Computed values

Task: estimate the DFT-PBEsol result for Hf₂Al [I4/mcm] (cell and coordinates from the r²SCAN meta-GGA).
Answer: ρ₀λ product along a (constant mean free path approximation) 16.9 ×10⁻¹⁶ Ω m², resistivity–mean free path product for transport along c, constant-λ approximation 8.86 ×10⁻¹⁶ Ω m² and resistivity × mean free path (constant MFP, based on direction-averaged conductivity) 13.0 ×10⁻¹⁶ Ω m²

Task: estimate the DFT-HSE06 result for L12 Mg₃In [Pm3̄m] (remark: not checked against measurements).
Answer: ρλ at constant λ 9.33 ×10⁻¹⁶ Ω m²